Computed values

compound & space group & case & functional & remark & result \\
\hline
CaHgPb & P63/mmc & (0001) surface, ending in half a plane of Ca over HgPb & r²SCAN & - & vacuum work function 2.9 eV \\
Cu$_2$ZnSiTe$_3$S & Cm & Si vacancy ($\mathrm{V_{Si}}$), growth conditions most conducive to defect formation & r2SCAN with HSE06 band edges & - & E$_f$(q = +2, E$_F$ = E$_{VBM}$) 2.07 eV; E$_f$(q = +1, E$_F$ = E$_{VBM}$) 2.32 eV; E$_f$(q = -4, E$_F$ = E$_{VBM}$) 5.57 eV \\
GaP & - & As migration by the interstitial mechanism, zinc-blende, charge +1 & RPA+ on HSE06's orbitals & - & migration energy for three-dimensional diffusion 0.84 eV \\
bixbyite Dy$_2$O$_3$ & - & Mo interstitial ($\mathrm{Mo_{i}}$) & r2SCAN with HSE06 band edges & further charges may be stable & zero-phonon line energy E$_{ZPL}$ for capture of a hole by the defect with charge +2 2.88 eV; reorganization energy for hole capture by the q = +2 defect 0.89 eV; average phonon energy for hole capture in charge state +2 55 meV; lower bound on the Huang–Rhys factor S for hole capture in charge state +2 16.0; classical NMP hole-capture barrier (initial charge state +2) 1.13 eV; photoluminescence peak energy for radiative recombination of a valence-band hole with the defect in charge state +2 2.00 eV \\
V$_{1.5}$Ti$_{1.5}$O$_5$ & C2/c & random alloy & r2SCAN+U & - & mean magnitude of m$_s$(V) inside atomic spheres 1.64 μ_B; mean magnitude of m$_s$(Ti) inside atomic spheres 0.15 μ_B \\
V1.75Al0.25O3 & C2/c & random alloy & r2SCAN+U & - & alloy mixing energy E$_{mix}$ 16.0 meV atom⁻¹; alloy interaction parameter 0.365 eV per shared site; density 4.80 g/cm³; excess volume relative to Vegard's law 0.2 % \\
mu-Mo$_6$Fe$_7$ & - & (10$\bar{1}$1) facet, Mo-terminated, with Fe beneath & r²SCAN & - & vacuum work function 4.2 eV \\
scandium indium sulfide (ScInS$_3$) & Cmc2$_1$ & substitutional Sn on the In site ($\mathrm{Sn_{In}}$) & DD-RSH-CAM & - & (1-/1+) charge transition level above the VBM 2.06 eV; (1-/1+) charge transition level below the CBM 1.15 eV \\